Computed values

r2SCAN meta-GGA gives Pt2Cu2Au3 intermetallic (#2) an electric field gradient Vzz at Cu of 1.05 ×10²¹ V/m², an asymmetry parameter η of the Cu EFG tensor of 0.97, a size of the Cu NMR quadrupolar coupling CQ of 5.60 MHz and a maximum copper nuclear quadrupole resonance (NQR) frequency of 3.21 MHz.

r2SCAN meta-GGA predicts that Ba2YNbO6 (C2/m) has a hole band mass in a direction inclined at 2° to [001] of 2.5 m_e, a m*h,b of 2.5 m_e and a valence-band hole effective mass at an angle of 2° to the reciprocal axis a* of 3.1 m_e.

r2SCAN shifted to the HSE06 gap gives Li2EuGeSeS3 (#8) a static index of refraction (electronic only) of 2.21, an electronic dielectric constant of 4.90, a n(589 nm) of 2.39, a birefringence in the long-wavelength limit of 0.058, a birefringence at 589 nm of 0.084 and a direct absorption edge (α = 1 μm⁻¹) of 2.17 eV.

r2SCAN meta-GGA predicts that Mg2Ag5In3 intermetallic (#12) has a σ_abs/V for a small spherical nanoparticle in water at λ = 400–700 nm of 10 μm²/μm³ and a σ_abs/V for a small spherical nanoparticle in water at λ = 700–1350 nm of 3.0 μm²/μm³.

r2SCAN+U predicts that ZnFe(PO4)2 (#11) has a DOS at EF of 0.25 per eV per atom.

r2SCAN meta-GGA gives SrPd2P3 (P21/c) a splitting of the top two valence bands of 0.00 eV.

r2SCAN+rVV10 predicts that YInS3 (P21/m) has a second-order elastic constant C44 of 22.4 GPa, a second-order elastic constant C55 of 12.2 GPa, a second-order elastic constant C66 of 12.1 GPa, a second-order elastic constant C15 of 1.1 GPa, a second-order elastic constant C25 of 3.8 GPa and a second-order elastic constant C35 of 3.0 GPa.

r2SCAN+rVV10 gives Cs2PtBr4Cl2 (I4/mmm) an average Cs Bader charge of 0.85 e, an average Pt Bader charge of 0.81 e, an average Br Bader charge of -0.38 e and an average Cl Bader charge of -0.49 e.